Calculated properties

Task: estimate the PET-OMAD-S (machine-learned potential) result for Pt₂Cu₅Ni (I4/mmm) (+2% biaxial strain in the (100) plane) (remark: without LO-TO splitting).
Answer: highest zone-center phonon 254 cm-1

Q: What does DFT-PBEsol give for ScBiS2 (C2/c) (-2.4% uniaxial strain along [010], other dimensions held) (remark: without LO-TO splitting)?
A: The highest zone-center phonon is 371 cm-1.

Q: What does MACE-MPA-0 (machine-learned potential) give for CuAl (P6/mmm) (remark: without LO-TO splitting)?
A: The highest zone-center phonon is 326 cm-1.

Task: estimate the DFT-PBEsol result for CdAlSiN3 (P21) (-1.5% biaxial strain in the (100) plane) (remark: without LO-TO splitting).
Answer: highest zone-center phonon 911 cm-1